Computed values

## Y3Co2 in Pnnm, No. 58
r2SCAN results
ρ: 5.50 g/cm3
energy relative to competing phases: 51 meV atom⁻¹
atomisation energy per atom: 4.40 eV per atom
electronic density of states at the Fermi level N(E_F): 0.65 per eV per atom
measured: density = 5.58 g/cm³ (single crystal, X-ray density, X-ray diffraction)

## Pt2AlBr7 in P-1, No. 2
r2SCAN+D4 results
ρ: 5.24 g/cm3
energy relative to competing phases: 46 meV atom⁻¹

## LiBeN in Pnma
r2SCAN+rVV10 results
ρ: 1.92 g/cm3
atomisation energy per atom: 4.39 eV per atom

## CaEu3Pt4 in Pmm2, No. 25
PBE results
ρ: 10.93 g/cm3
energy relative to competing phases: 3 meV atom⁻¹
atomisation energy per atom: 4.68 eV per atom
electronic density of states at the Fermi level N(E_F): 1.53 per eV per atom

## Th3Ni3Bi4 in I-43d, no spin
PBE results
ρ: 11.92 g/cm3
atomisation energy per atom: 4.98 eV per atom

## CuGaSi2As4 in I-42m, No. 121
r2SCAN results
ρ: 4.82 g/cm3
atomisation energy per atom: 3.62 eV per atom

## NaIr4CdSi4 in P4/mmm
r2SCAN results
ρ: 10.44 g/cm3
energy relative to competing phases: 32 meV atom⁻¹
atomisation energy per atom: 5.50 eV per atom
electronic density of states at the Fermi level N(E_F): 0.32 per eV per atom

## Li6Co3I14 in P-1
r2SCAN+rVV10 results
ρ: 4.92 g/cm3
atomisation energy per atom: 2.72 eV per atom

## NaVWO6 in P312, No. 149
r2SCAN results
ρ: 5.26 g/cm3
atomisation energy per atom: 5.73 eV per atom

## NaCaAu3P2 in R-3m, no spin
r2SCAN results
ρ: 7.20 g/cm3
atomisation energy per atom: 3.43 eV per atom

## Mg7Fe3O10 in P4/mmm, No. 123
r2SCAN+U results
ρ: 4.30 g/cm3
energy relative to competing phases: 20 meV atom⁻¹

## titanite-type CaSi2O5 in C2/c, No. 15
r2SCAN results
ρ: 3.64 g/cm3
energy relative to competing phases: 61 meV atom⁻¹
atomisation energy per atom: 6.32 eV per atom

## Tl2PbSnS4 in I-42m, No. 121
r2SCAN+rVV10 results
ρ: 6.73 g/cm3
energy relative to competing phases: 42 meV atom⁻¹
atomisation energy per atom: 3.46 eV per atom

## Th5Si3N in P63/mcm, No. 193
r2SCAN results
ρ: 9.76 g/cm3
energy relative to competing phases: 28 meV atom⁻¹
atomisation energy per atom: 6.28 eV per atom
electronic density of states at the Fermi level N(E_F): 0.59 per eV per atom

## Co2NiGa in I-4m2, No. 119
PBE results
ρ: 8.89 g/cm3
energy relative to competing phases: 63 meV atom⁻¹
atomisation energy per atom: 4.49 eV per atom
electronic density of states at the Fermi level N(E_F): 1.00 per eV per atom

## Li5Mn3P4 in Pban
r2SCAN results
ρ: 2.76 g/cm3
energy relative to competing phases: 19 meV atom⁻¹
atomisation energy per atom: 3.33 eV per atom
electronic density of states at the Fermi level N(E_F): 0.33 per eV per atom

## Cs2TiF6 in Fm-3m, No. 225
r2SCAN results
ρ: 3.85 g/cm3
atomisation energy per atom: 4.80 eV per atom
measured: Cs2TiF6 (P-3m1): density = 4.1 g/cm³

## ReO2 in Fm-3m, No. 225, spin polarization neglected
PBE results
ρ: 12.38 g/cm3
atomisation energy per atom: 5.63 eV per atom
electronic density of states at the Fermi level N(E_F): 1.40 per eV per atom
measured: ReO2 (phase not stated): density = 11.4 g/cm³ (orthorhombic)

## BaSrZnWO6 in F-43m, No. 216
r2SCAN results
ρ: 7.29 g/cm3
energy relative to competing phases: 13 meV atom⁻¹
atomisation energy per atom: 5.73 eV per atom

## CuMn(BO3)2 in P-1, No. 2
r2SCAN results
ρ: 4.52 g/cm3
energy relative to competing phases: 68 meV atom⁻¹
atomisation energy per atom: 5.65 eV per atom

## NiPtAl4 in P4/mmm
r2SCAN results
ρ: 6.24 g/cm3
energy relative to competing phases: 53 meV atom⁻¹
atomisation energy per atom: 4.82 eV per atom
electronic density of states at the Fermi level N(E_F): 0.39 per eV per atom

## CdFeF5 in C2/c, No. 15
r2SCAN results
ρ: 4.43 g/cm3
energy relative to competing phases: 34 meV atom⁻¹
atomisation energy per atom: 3.98 eV per atom

## witherite (BaCO3)
r2SCAN+rVV10 results
ρ: 4.40 g/cm3
energy relative to competing phases: -390 meV atom⁻¹
atomisation energy per atom: 6.19 eV per atom
measured: density = 4.29 g/cm³ (293 K)

## Cs3W2NCl10 in I4/mmm, No. 139
r2SCAN+U+rVV10 results
ρ: 3.92 g/cm3
energy relative to competing phases: 52 meV atom⁻¹

## Ba3Pt in P63/mmc, No. 194
r2SCAN results
ρ: 4.90 g/cm3
atomisation energy per atom: 3.46 eV per atom

## TlHgCl3 in Pm-3m, No. 221
r2SCAN+rVV10 results
ρ: 5.99 g/cm3
energy relative to competing phases: 77 meV atom⁻¹
atomisation energy per atom: 2.35 eV per atom

## Pd2PtCu in P4/mmm
r2SCAN results
ρ: 13.77 g/cm3
energy relative to competing phases: 15 meV atom⁻¹
atomisation energy per atom: 4.52 eV per atom
electronic density of states at the Fermi level N(E_F): 0.96 per eV per atom

## Mn2SbN3 in Cmc21, No. 36
r2SCAN results
ρ: 5.57 g/cm3
energy relative to competing phases: 291 meV atom⁻¹
atomisation energy per atom: 4.00 eV per atom

## SnAs2Te4 in R-3m
r2SCAN+rVV10 results
ρ: 6.35 g/cm3
atomisation energy per atom: 2.86 eV per atom

## Hf7O8N4 in P1
PBE results
ρ: 10.29 g/cm3
atomisation energy per atom: 7.53 eV per atom

## NiB in Cmcm
r2SCAN results
ρ: 7.31 g/cm3
atomisation energy per atom: 5.67 eV per atom
electronic density of states at the Fermi level N(E_F): 0.26 per eV per atom
measured: density = 7.13 g/cm³ (CrB type)

## W3Re2B2 in C2/c, no spin
r2SCAN results
ρ: 17.76 g/cm3
atomisation energy per atom: 7.51 eV per atom
electronic density of states at the Fermi level N(E_F): 0.42 per eV per atom